Simulation summary

We ran transition-state theory on ωB97M-V//r2SCAN+rVV10 on tetrakis(dimethylamido)zirconium adsorbed on a full inhibitor layer of acetic acid (bound by AcOH + OH* → C2H3O2* + H2O; 3.4 per nm²), less one molecule per cell, on amorphous SiO2 with 4.1 OH per nm² (1.45 nm² cell) (remark: not checked against measurements; one patch of a glass that a learned potential made; the slab has a lower form; with estimated vibrations) and found that its decadic logarithm of the molecular desorption rate constant in s⁻¹ at 150 °C is 10.7 and its decadic logarithm of the molecular desorption rate constant in s⁻¹ at 250 °C is 12.9.